Calculated properties

CuAu-ordered GaSb₀.₅As₀.₅ | LAK (remark: doubtful: it includes the strain energy of another functional's geometry) | mixing enthalpy with respect to F4̄3m GaAs and F4̄3m GaSb: 37.90 meV per atom
ordered GaSb₀.₂₅As₀.₇₅ (P4̄3m, cubic) | DFT-PBE (remark: doubtful: it includes the strain energy of another functional's geometry) | mixing enthalpy with respect to F4̄3m GaAs and F4̄3m GaSb: 21.97 meV per atom